First-principles data

GaAl2As3 (P3m1) by GFN1-xTB (tight binding) -> volume per atom 22.4 Å³/atom